First-principles data

formula	symmetry	system	theory	result
HfVN2(001) surface	Pmmn, #59	10.2 Å film	DFT (PBE)	mean distance to the nearest neighbour 2.126 Å; distance between the film's outermost nuclei 8.864 Å; shortest distance between two atoms 2.105 Å
RuO2	-	(100) film, about 11 Å thick, with Se for the outermost O	DFT (PBEsol)	mean distance to the nearest neighbour 1.984 Å; height between the outermost atoms 12.60 Å; distance from a replaced site to the nearest atom of the rest of the film 2.404 Å
ZnGa2S4	R-3m, #166	nanosheet, 2 layers	PBE+D3(BJ)	mean distance to the nearest neighbour 2.284 Å; height between the outermost atoms 21.13 Å; mean spacing of the layers 12.11 Å
α-GeS	-	nanosheet, 4 layers	rev-vdW-DF2	mean distance to the nearest neighbour 2.443 Å; height between the outermost atoms 18.40 Å; mean spacing of the layers 5.259 Å